Q: What does HSE06 give for Ni incorporated on the La sublattice (NiLa) in hexagonal lanthana in P-3m1, No. 164 (charge -1, spin 1, about C3v symmetry, nucleus: Ni with 4 O at 2.00 to 2.03 Å, part of the defect and with the most spin) (remark: transition-metal guests' couplings missed their lab check; much of the isotropic part may be the PAW potential's error; the orbital term is left out, and may be large)?
A: The isotropic ⁶¹Ni hyperfine coupling a is 49.1 MHz.